First-principles data

Task: estimate the DFT-r2SCAN result for an O atom (bonded to 1 In, 1 Ga and 2 Zn; 2.49 Å from the defect) at interstitial H (charge -1; as H on metal; nearest metals Zn at 1.7 Å, In at 2.0 Å, Ga at 2.4 Å, Zn at 3.0 Å and Ga at 3.1 Å) in amorphous InGaZnO4 (cooled at 3 K/ps) (remark: such values missed their lab check; a learned potential made the glass; usually not the lowest form at this charge).
Answer: ¹⁷O NMR quadrupolar coupling parameter C_Q 2.40 MHz and quadrupolar asymmetry 0.36